Computed values

Task: estimate the WC result for the magnesium aluminum silicide Mg3AlSi8 [R-3m] (remark: doubtful: the cell and its end members may not have kept one structure).
Answer: mixing energy relative to MgSi2 and AlSi2 in the R-3m structure 6.442 meV atom⁻¹